adatom of H on free-standing monolayer ZrNCl (β) / r²SCAN+rVV10 / most stable charge with Fermi level in mid gap: 1 e
amorphous In-Ga mixed oxide with a molar In-to-Ga ratio of 1:5, O atom (bonded to 1 In and 2 Ga at 1.83 to 2.21 Å), defect-free, melt-quenched sample 4 / LAK on r²SCAN geometries (remark: such values missed their lab check; a learned potential made the glass) / quadrupole coupling C_Q of ¹⁷O: -4.04 MHz
a-InGaZnO (In:Ga:Zn = 1:2:1), O atom (bonded to 2 In, 1 Ga and 1 Zn at 1.84 to 2.59 Å), defect-free, melt-quenched sample 7 / LAK on r²SCAN geometries (remark: such values missed their lab check; a learned potential made the glass) / quadrupole coupling C_Q of ¹⁷O: 3.45 MHz
bare (010) face of beta-Ga₂O₃, surface Ga atom (bonded to 3 O, and to Cl of the adsorbate; 0.3 Å below the adsorbate-free surface's top heavy atom; one of 5 alike) beside reacted TaCl5 (split into Cl4Ta (on Ga and O) and Cl (on Ga)), 0.73 nm⁻² coverage / PBEsol ΔSCF on r²SCAN+rVV10 geometries (remark: its lab check passed, but had no case like this; the surface is metastable, as it has a lower form; its calibration, in a metal, may not carry over; other products may be lower) / core-level Ga 2p3/2 binding energy (from the vacuum level of the adsorbate-free surface, calibrated to one measured line): 1123.14 eV
(111) facet of Y₂O₃ in the bixbyite structure, hydroxylated to 3.1 bridging OH per nm², C atom (in C2H5O; bonded to 2 H, O and C) of reacted EtOH (split into C2H5O (on Y) and H (on O)), 0.52 nm⁻² coverage / PBEsol ΔSCF on r²SCAN+rVV10 geometries (remark: its lab check passed, but had no case like this; other products may be lower) / core-level C 1s binding energy (from the vacuum level of the adsorbate-free surface, calibrated to one measured line): 290.21 eV
C on Si's site near the interface of SiO2 on the polar faces of 4H-SiC (model 3), 3.2 Å into the 4H-SiC from interface 1, the Si face, (0001), of 4H-SiC against SiO2, at a site bonded to 4 C / HSE06 (remark: one site in one model; this method missed its lab check) / transition level above valence band of amorphous SiO2 (0/-1): 5.43 eV / transition level below conduction band of amorphous SiO2 (0/-1): 2.05 eV
MgAl₂O₄ spinel, Ce substituting for Mg / r2SCAN / distance from the Ce atom to its nearest neighbour, O (charge +1): 2.14 Å / displacement of the Ce atom from the lattice site (charge +1): 0.02 Å / distance from the Ce atom to its nearest neighbour, O (charge 0): 2.17 Å / displacement of the Ce atom from the lattice site (charge 0): 0.01 Å
hexagonal SiC (4H, P6₃mc) with 1.3×10²¹ Mg atoms/cm³ occupying 2.78% of the C positions, periodic array of neutral dopants, site beside 4 Si (quasi-cubic), at the undoped r2SCAN lattice, site symmetry 1, no spin-orbit coupling / HSE06 on r²SCAN geometries (remark: not checked against measurements; another form is close in energy, and other methods may prefer it) / shift on doping of the fourth-lowest level into which the conduction band edge splits: 0.430 eV / spectral weight of the fourth-lowest level into which the conduction band edge splits: 23 %
adsorbate-free Rh(111), band of the bend of SiH bonded to three Rh (2 modes per cell) at the reacting site after the step SiH2Cl* → SiH2* + Cl* (earlier: SiH2Cl2 dissociates at its bond to Cl), slab model with a cell area of 1.0 nm² / PBEsol (remark: such values missed their lab check in r2SCAN+rVV10; the product may have lower forms) / harmonic wavenumber (intensity-weighted mean): 477 cm-1
Zn4SeS3 [P-43m], Nb on Zn's site, an ordered alloy / r²SCAN with HSE06 band edges (remark: less sure for a partly filled d or f shell; the host's gap may be too narrow) / transition level above valence band (+2/+1): 0.76 eV / transition level below conduction band (+2/+1): 2.28 eV / transition level above valence band (+1/0): 2.53 eV / transition level below conduction band (+1/0): 0.50 eV
hafnon (HfSiO₄), Cu substituting for Hf, charge -1, spin 1, about C2v symmetry, nucleus: O with 1 Si at 1.63 Å, 1 Cu at 2.00 Å and 1 Hf at 2.14 Å, 2.0 Å from the atom with the most spin, mean of 2 alike / HSE06 / isotropic ¹⁷O hyperfine coupling a: -30.1 MHz / axial ¹⁷O hyperfine coupling b (A∥ = a + 2b): -20.9 MHz / quadrupole coupling eQVzz/h of ¹⁷O: 5.53 MHz / field-gradient asymmetry η: 0.56 / net spin on the atom (in its Voronoi cell): 0.236 electrons / net s spin on the atom (in its PAW sphere): 0.009 electrons
polar Pca2₁ orthorhombic ZrO₂, (101)-oriented film under +2% epitaxial (biaxial) strain, coherent polarization switching through the tetragonal phase / HSE06 on r²SCAN+rVV10 geometries (remark: not checked against measurements) / switching barrier: 23.8 meV per formula unit